First-principles data

Compound	Space group	System	Theory	Remark	Result
CuAl2	I4/mcm, #140	freestanding (110) thin film (t = 0.99 nm), 9 atomic planes, both surfaces truncated at the Al plane 1.35 Å above the next Al plane, ordered array of 4.9 Cl adatoms per nm² on the upper surface	RPBE on rescaled r2SCAN geometries	-	N(EF) per atom of the conductor 0.365 states/(eV atom)
amorphous In-Zn oxide (In:Zn = 2:1)	-	O atom (bonded to 3 In and 1 Zn; 2.96 Å from the defect) at interstitial H (charge -1; as H on metal; nearest metals In at 1.7 Å, Zn at 1.8 Å, In at 2.1 Å, In at 3.3 Å and In at 3.4 Å)	LAK on r2SCAN geometries	such values missed their lab check; a learned potential made the glass; usually not the lowest form at this charge	oxygen-17 quadrupolar coupling C_Q -0.99 MHz
clean Si(001)-2×1	-	band of the rock of GeH3 bonded to Si (mixed with the motion of the slab's own bonds; 2 modes per cell) at the reacting site after the step GeH4(g) → GeH3* + H* (at the two atoms of one dimer (bare Si and bare Sn)), 2.4 nm² cell	GGA-PBEsol	not checked against measurements; the product may have lower forms	IR band intensity per simulation cell (electric field along the surface normal) 1.7 km/mol
bare rutile SnO2(110)	-	ordered monolayer of the alcohol C8H18O (R-OH → RO* + H*, R = octyl, H* on a surface anion), Γ = 4.66 molecules nm⁻², 2/cell	BEEF-vdW on rev-vdW-DF2 geometries	this kind of calculation missed its lab check; sensitive to the slab's thickness; such changes were mostly too negative; protons moved, so the layer isn't quite the equation's product	WF shift vs. uncoated substrate (flat-band vacuum-level step) -1.96 eV
amorphous HfO2 surface at a coverage of 6.7 OH per nm²	-	surface Hf atom (bonded to 6 O, and to N of the adsorbate; 3.2 Å below the adsorbate-free surface's top heavy atom) beside intact adsorbed tBuNH2, adsorbate coverage of 0.84 per nm²	r2SCAN ΔSCF on r2SCAN+rVV10 geometries	its lab check passed, but had no case like this; one small patch, and a learned potential made the glass; its calibration, in a metal, may not carry over; less sure for a transition metal in a compound	binding energy Eb of the hafnium 4f7/2 level with respect to the vacuum level of the surface without adsorbates (calibrated to one measured line) 20.74 eV
the aqueous cleavage of the Si-N bond of Si(OH)3-NHSiH3 (a cluster model of silicon nitride) by water	-	1 further explicit water, in pure water, associative path	LC-ωPBE-D3(BJ)/SMD//B3LYP-D4	this method missed its lab check	G_rel of the reactant complex (RC) at 25 °C, with the infinitely separated reactants set to zero 15.3 kJ mol⁻¹; relative Gibbs free energy of TS1 (Si-O bond forming and 2 H transfers, 25 °C, separated reactants set to zero) 95.8 kJ mol⁻¹; ΔGIM relative to the sum of the isolated reactants (adduct intermediate, T = 25 °C) 27.4 kJ mol⁻¹; free energy of the product complex with respect to the isolated reactants at 25 °C -13.6 kJ mol⁻¹
clean (010)-oriented NiSi surface (Pnma convention, b shorter than a and c)	-	N atom (in C2H6N; bonded to 2 C, and to Si and Ni of the surface) of reacted Ta(NMe2)5 (split into C8H24N4Ta (on Ni and Si) and C2H6N (on Ni and Si)), adsorbate coverage of 0.44 per nm²	r2SCAN ΔSCF on r2SCAN+rVV10 geometries	not checked against measurements; the thin slab distorts; the surface is metastable, as it has a lower form; other products may be lower	core-level N 1s binding-energy shift (relative to N bonded to 2 C and Ta in gaseous Ta(NMe2)5, a mean over 5 such atoms, after adding the adsorbate-free surface's work function) 0.74 eV; initial-state part of the N 1s shift (relative to N bonded to 2 C and Ta in gaseous Ta(NMe2)5, a mean over 5 such atoms, after adding the adsorbate-free surface's work function) 2.77 eV; final-state (screening) part of the N 1s shift (relative to N bonded to 2 C and Ta in gaseous Ta(NMe2)5, a mean over 5 such atoms, after adding the adsorbate-free surface's work function) -2.03 eV
bixbyite In2O3	-	Mg-N pair (Mg_In–N_O), charge +1, C1 symmetry, local vibrational mode: the 2nd highest of 2, in a phonon gap	PBEsol at r2SCAN's lattice	its lab check passed, but had no case like this; may lie within the host's longitudinal optical band	harm. freq. 261 cm^-1
an extra Co atom in silicon-rich hydrogenated amorphous silicon nitride (SiN:H) with 13% H	-	charge +2, Fermi level at mid-gap, mean over cells' lowest sites	DD-PBE0 on r2SCAN geometries	not checked against measurements; the glass is a bond-switching model; charge or spin leaves the guest in some cells; the glass settled further in some cells; this method may prefer other sites	insertion energy relative to an isolated Co atom -0.59 eV
OH-terminated amorphous SiO2 (4.1 OH nm⁻²)	-	band of the symmetric C-H stretch of CH3 bonded to C (2 modes per cell) at the reacting site before the step O-H* + (O)2Hf(NEtMe)2* → (O)3Hf(NEtMe)* + HNEtMe (earlier: Hf(NEtMe)4 binds at O-H and loses NEtMe as HNEtMe, then the grafted group loses NEtMe as HNEtMe to another O-H), 1.5 nm² surface cell	GGA-PBEsol	not checked against measurements; one small patch, and a learned potential made the glass; rough, from few k-points	total in-plane IR intensity per cell (both components added) 1.3 km/mol
monoclinic (P21/c) HfO2 with Sc on 6.25% of the cation sites and compensating vacancies on 1.56% of the O sites	-	clamped to the polar phase's (111) plane at -3% biaxial strain, in its own lowest orientation, one quasi-random Hf30Sc2O63 cell	GGA-PBEsol	not checked against measurements; the monoclinic phase is strongly distorted	energy relative to the polar orthorhombic Pca2_1 film -22.3 meV per formula unit
amorphous InGaZnO4 of low density (5.24 g/cm³)	-	In atom (bonded to 4 O; to 5 O without the defect; 1.73 Å from the defect) at an O vacancy with one H 3.7 Å away (charge -1; as H on metal; the missing O was bonded to 1 In and 2 Zn; the metals nearest to the vacant site are In at 1.7 Å, Zn at 1.8 Å, Zn at 1.9 Å, Zn at 2.5 Å and Zn at 3.2 Å)	r²SCAN	such values missed their lab check, which had only other elements; a learned potential made the glass; metals trap two of the electrons, and in HSE06 such forms are almost never as stable as charge +1	C_Q(¹¹⁵In) 335 MHz; quadrupolar asymmetry 0.20
orthorhombic SrBi2Ta2O9	Cmc21, #36	Si at the Sr position	r²SCAN	-	nearest-neighbour distance dNN of Si (neighbour: O), charge +2 1.65 Å; displacement of Si from the lattice site in charge state +2 1.04 Å; nearest-neighbour distance dNN of Si (neighbour: O), charge 0 1.77 Å; displacement of Si from the lattice site in charge state 0 0.81 Å
AlAs	F-43m	recoiling Al atom, bonded to 4 As, 144-atom cell at 0 K, kicked along [1 1 0.17], 28° from pointing at a bonded neighbour, on a line that passes 0.5 Å from the Al atom 4.0 Å ahead, one trajectory after a recoil of 17.2 eV	r2SCAN molecular dynamics	-	ΔE_pot at 36.48 fs (relative to the pristine crystal) 6.61 eV; ΔE_pot at 54.83 fs (relative to the pristine crystal) 11.08 eV; ΔE_pot at 81.4 fs (relative to the pristine crystal) 11.37 eV; ΔE_pot at 123.01 fs (relative to the pristine crystal) 13.58 eV; ΔE_pot at 184.17 fs (relative to the pristine crystal) 11.08 eV; ΔE_pot at 273.57 fs (relative to the pristine crystal) 9.11 eV
clean Mo(110) surface after addition of 1.2 H/nm²	-	recoil ejection of H from the surface, T = 0 K, cell area A = 0.84 nm², outward recoil ⊥ surface, outermost H bound to 3 substrate Mo atoms	r2SCAN+rVV10 on r2SCAN geometries	the same calculation in r2SCAN missed its lab check on differences between elements' cohesive energies	energy cost of removing a neutral hydrogen atom with all atomic positions fixed 3.19 eV
amorphous In-Ga-Zn oxide (In:Ga:Zn = 1:2:1)	-	O atom (bonded to 3 In; 2.96 Å from the defect) at an O vacancy holding two H (charge +2; as one H on metal and a hydroxyl; the missing O was bonded to 1 In, 1 Ga and 1 Zn; nearest metals Zn at 1.9 Å, Ga at 2.1 Å, In at 2.9 Å, Ga at 3.3 Å and Ga at 3.3 Å)	LAK on r2SCAN geometries	such values missed their lab check; a learned potential made the glass	oxygen-17 quadrupolar coupling C_Q 4.62 MHz
theta-Al2O3	C2/m, #12	F-F pair (F_O–F_O), charge -1, spin 1/2, on the O site with 3 Al at a mean 1.83 Å and the O site with 3 Al at a mean 1.79 Å, about C1 symmetry, nucleus: F with 2 Al at 1.81 to 1.82 Å, part of the defect, 3.0 Å from the atom with the most spin	PBEsol on HSE06 geometries	-	atomic spin population (Voronoi partitioning) 0.012 electrons
4H-SiC	P63mc, #186	complex formed by a Si antisite on the C site and vanadium at the Si position, 4H polytype, charge 0, spin 1/2, on the quasi-cubic site of C and the quasi-cubic site of Si, about C1 symmetry, nucleus: Si with 4 C at 1.86 to 1.94 Å, 2.68 Å from the atom with the most spin	HSE	-	atomic spin population (Voronoi partitioning) 0.013 electrons; l = 0 projected spin population in the atom's PAW sphere 0.003 electrons; p-projected spin magnetization within the atom's PAW sphere -0.001 electrons; integrated d spin density inside the atomic PAW sphere 0.006 electrons
hexagonal wurtzite Al0.67Sc0.33N(0001) slab between the Ti-terminated (111) surfaces of two TiN electrodes shorted together	-	8 cation planes thick, ordered alloy with zigzag chains of the rarer cation, rock-salt TiN strained to fit the film, abrupt single-domain model, polarized from bottom to top, with one N vacancy in the outermost layer at the bottom interface, one per 55 Å², neutral cell, planes counted from the interface that the polarization points away from	r2SCAN+rVV10	not checked against measurements; the electrode is strained by up to 5.6%	defect-induced band shift in cation layer 7 with respect to the Fermi level -0.01 eV; defect-induced band shift in cation layer 8 with respect to the Fermi level 0.00 eV
pristine InAs(110)	-	band of the C-H stretch of CH3 bonded to N (the lower in wavenumber of 2 such; one mode per cell) at the reacting site after the step SiMe3(NMe2) → SiMe3* + NMe2*, 1.6 nm² surface cell	GGA-PBEsol	not checked against measurements; the product may have lower forms; rough, from few k-points	total in-plane IR intensity per cell (both components added) 260 km/mol
SiH3Cl(ads) → SiH3(ads) + Cl(ads) on NiSi2(111) (Si termination, Ni precoverage 15.6 nm⁻²)	-	supercell area of 1.15 nm²	rev-vdW-DF2	this method missed its lab check on clean surfaces' barriers	ETS − EIS, with the adsorbed reactant as initial state 0.33 eV; Ea of the reverse step, with the products adsorbed apart as the reference 0.50 eV; energy of the activated complex relative to the reactant in the gas phase -1.47 eV
C DB backed by three Si atoms near the 4H-SiC(0001)/Al2O3 interface	-	0.9 Å into the 4H-SiC from interface 2, the C face, (000-1), of 4H-SiC against Al2O3, total charge 0, reaction: C-H → bare C + H in a nearby bond	r2SCAN + harmonic transition-state theory	one path at one site in one model; may include a change elsewhere in the stack; only H's modes are counted; no tunnelling; the same calculation in HSE06 missed its lab check	H/D KIE for the forward step at 125 °C 3.6; H/D KIE for the forward step at 400 °C 2.2; hydrogen-to-deuterium isotope effect on the backward reaction rate at 125 °C 3.4; hydrogen-to-deuterium isotope effect on the backward reaction rate at 400 °C 2.2
β-Si3N4(0001) with 6.0 NH2 and 6.0 NH per nm², following addition of 2.7 HCl per nm²	-	one impact of a neutral 25 eV Ar atom, perpendicular incidence, aimed 0.1 Å off the highest Si atom, path 1.66 Å from H (4.3 Å above the top) and 1.73 Å from N (3.3 Å above the top), substrate at 0 K	r2SCAN molecular dynamics	the total energy wasn't well conserved; one trajectory, not a mean	highest recoil energy among the slab's silicon atoms 1.45 eV; highest recoil energy among the slab's nitrogen atoms 5.32 eV; highest recoil energy among the slab's hydrogen atoms 1.22 eV; highest recoil energy among the slab's chlorine atoms 1.76 eV
a single Ir adatom at a close-packed step of Nb(110)	-	-	transition-state theory on r2SCAN+rVV10 with PBEsol's prefactor	this method missed its lab check on barriers; the adatom is metastable, as it's lower once it enters or rearranges the surface; the slab's magnetism may be an artefact	edge-diffusion jump rate per path along the base of the step at 25 °C 790 s⁻¹; edge-diffusion jump rate per path along the base of the step at 100 °C 58000 s⁻¹; edge-diffusion jump rate per path along the base of the step at 250 °C 7.9e+06 s⁻¹; edge-diffusion jump rate per path along the base of the step at 400 °C 1.2e+08 s⁻¹